Computed values

- MnI2·2H2O (space group C2/m, No. 12): r2SCAN+U+rVV10 shifted to the HSE06 gap static refractive index n(0) 1.87, electronic dielectric constant 3.50, refractive index n (λ = 589 nm) 1.92, optical anisotropy Δn in the long-wavelength limit 0.156, birefringence value (Δn) at λ = 589 nm 0.176, Abbe number 25
- ScSr2TlO5 (space group Ima2, No. 46): r2SCAN shifted to the HSE06 gap static refractive index n(0) 2.02, electronic dielectric constant 4.08, refractive index n (λ = 589 nm) 2.11, optical anisotropy Δn in the long-wavelength limit 0.133, birefringence value (Δn) at λ = 589 nm 0.169, direct absorption onset at α = 1 μm⁻¹ 3.09 eV
- BiCaNaO3 (space group C2/c, No. 15): r2SCAN shifted to the HSE06 gap+SOC static refractive index n(0) 2.36, electronic dielectric constant 5.57, refractive index n (λ = 589 nm) 2.63, optical anisotropy Δn in the long-wavelength limit 0.187, birefringence value (Δn) at λ = 589 nm 0.391, direct absorption onset at α = 1 μm⁻¹ 2.38 eV
- KNa2VBr6 (space group R3): r2SCAN+U+rVV10 shifted to the HSE06 gap static refractive index n(0) 1.78, electronic dielectric constant 3.17, refractive index n (λ = 589 nm) 1.84, optical anisotropy Δn in the long-wavelength limit 0.004, birefringence value (Δn) at λ = 589 nm 0.009, Abbe number 15